DFT results

formula & space group & system & experiment & functional & remark & result \\
\hline
Cu$_4$MgP$_2$ & - & film with its surfaces parallel to the (001) planes, around 9 Å in thickness, indices relative to the ordered structure's axes & - & HISS & - & calculated E$_g$ 0.00 eV \\
Sc3AsTe & P21/m & (100) surface, 19.2 Å film & - & DFT (PBEsol) & - & surface formation energy 1.03 J m-2 \\
monoclinic Cu$_2$S$_3$Zr & C2/m, monoclinic & - & - & mBEEF & - & CBM effective mass 0.98 m0 \\
orthorhombic Al$_3$Ni & Pnma, orthorhombic & Zn substitutional on Ni (ZnNi), sublattice concentration 1/8 & - & DFT (PBEsol) & - & energy of substitution 2.06 eV \\
Mg2VO4 & Fd-3m & - & - & r2SCAN meta-GGA & doubtful: this method may have relaxed the cell to another structure than the given one & DOS within ~0.4 eV of E$_F$ 0.192 states/eV per atom \\
Zr4Sn2CN & P-3m1 & (11-20) surface, 8.3 Å film & - & TASK & - & DOS within ~0.2 eV of E$_F$ 0.376 states/eV per atom \\
rhombohedral Hf$_2$N$_3$NbZr(11$\bar{2}$0) surface & R3m, rhombohedral & 7.9 Å thick & - & r2SCAN meta-GGA & - & surface formation energy 2.33 J m-2 \\
rhombohedral Bi$_2$MnO$_6$Zn & R3, rhombohedral & Hg substitutional on Zn (HgZn), sublattice concentration 1/4 & - & DFT (PBEsol) & - & energy of substitution 3.10 eV \\
La4Cu4S7O & R3m & - & - & DFT (PBEsol) & - & V/N 26.0 Å3/atom \\
monoclinic HfMoNbO$_8$Ti & P2, monoclinic & - & - & PET-OMat-S (machine-learned potential) & - & polycrystalline transverse sound velocity 2.689 km s⁻¹; Θ$_D$ (elastic) 380.3 K \\
tetragonal CrRh$_2$ & I4$_1$/amd, tetragonal & - & - & vdW-DF & - & net spin moment 0.49 Bohr magnetons per atom \\
Ti2WCuAl8 & Amm2 & Ge substituting for Al (next to 6 Al, 2 Cu, 2 Ti and 2 W), 1 in 24 & - & r2SCAN meta-GGA & - & DOS within ~0.4 eV of E$_F$ 0.415 states/eV per atom \\
monoclinic Al$_2$InN$_6$Sc$_3$ & Cm, monoclinic & - & - & MACE-MPA-0 (machine-learned potential) & - & V/N 13.4 Å3/atom \\
monoclinic InN$_6$Sc$_2$Y$_3$(100) surface & C2/m, monoclinic & 5.0 Å thick & - & HSE12 & - & electron affinity χ 2.73 eV \\
tetragonal AgAuZr$_2$ & I4/mmm, tetragonal & - & - & HISS & - & DOS within ~0.4 eV of E$_F$ 0.878 states/eV per atom \\
monoclinic Ga$_3$In$_2$N$_7$Sc$_2$ & Cm, monoclinic & - & - & HSE06 hybrid DFT & - & calculated E$_g$ 2.81 eV \\
monoclinic HgSSe$_2$Zn$_2$ & Cm, monoclinic & - & - & Stillinger-Weber (force field) & - & B$_0$ 69 GPa \\
CdBr2 & - & Zn substituting for Cd in a sheet, 1 in 12 & - & DFT (PBEsol) & - & electron affinity χ 3.83 eV \\
tungstenite (S$_2$W) & P6$_3$/mmc, hexagonal & - & band gap 1.35 eV (2H, single crystal, 300 K, indirect, optical absorption) & DSH & - & calculated maximum bandgap in the neighbourhood of the Fermi energy 1.629 eV; calculated electronic gap between occupied and empty levels 1.629 eV \\
tetragonal CuPd$_3$Sr$_2$Zn$_4$ & P$\bar{4}$m2, tetragonal & Au substitutional on Zn (AuZn) (site 3 of 3), x_Au = 25% & - & BEEF-vdW & - & DOS within ~0.4 eV of E$_F$ 0.354 states/eV per atom \\
CaY2As2 & P4/mbm & - & - & vdW-DF-cx & doubtful: it includes the strain energy of another functional's geometry & ΔH$_f$ -1.28 eV atom⁻¹ \\
GeBi2Te4 & R-3m & P substituting for Te (3-fold site), 1 in 16 & - & r2SCAN+rVV10 & - & energy of substitution 1.24 eV \\
rhombohedral AuCa$_2$Pd$_3$ & R$\bar{3}$m, rhombohedral & neutral vacant Ca site (VCa), supercell of 24 atoms & - & DFT (PBEsol) & - & DOS within ~0.4 eV of E$_F$ 0.456 states/eV per atom \\
tetragonal AcAsOZn(101) surface & P4/nmm, tetragonal & 7.6 Å thick & - & HSE06 hybrid DFT & - & surface formation energy 0.76 J m-2 \\
orthorhombic CaLa$_2$PdPt$_2$Sn$_3$(010) surface & Amm2, orthorhombic & 13.1 Å thick & - & HSE06 hybrid DFT & - & work function 2.67 eV \\
MgCdZnSe3 & Imm2 & - & - & SCAN+rVV10 & - & directionally averaged hole effective mass (harmonic mean) 0.370 m0 \\
orthorhombic Mo$_5$Sc(100) surface & Cmmm, orthorhombic & 11.1 Å thick & - & HISS & - & DOS within ~0.2 eV of E$_F$ 0.560 states/eV per atom \\
hexagonal GeHf$_2$Sb & P6$_3$/mmc, hexagonal & neutral Sb-on-Ge antisite (SbGe), supercell of 32 atoms & - & r2SCAN+SOC & - & DOS within ~0.4 eV of E$_F$ 0.426 states/eV per atom \\
tetragonal Ir$_4$Rh$_5$ & I4/mmm, tetragonal & neutral O interstitial (O$_{i}$), rhodium-rich, 27 atoms/cell & - & DFT (PBEsol) & - & E$_f$ 2.80 eV \\
rhombohedral Al$_4$MnPt$_2$(0001) surface & R$\bar{3}$m, rhombohedral & 13.5 Å thick & - & PBEsol+DMFT & - & largest persistent d-electron local moment in the paramagnet 2.323 μ_B; largest unscreened (instantaneous) d-shell local moment 2.772 μ_B \\
monoclinic Cu$_8$Mg$_3$Y & Cm, monoclinic & Ag substitutional on Cu (AgCu) (site 1 of 4), sublattice concentration 1/24 & - & r2SCAN meta-GGA & - & energy of substitution 0.25 eV \\
trigonal Co$_6$FePd(11$\bar{2}$0) surface & P3m1, trigonal & 6.3 Å thick & - & r2SCAN meta-GGA & - & surface formation energy 2.13 J m-2 \\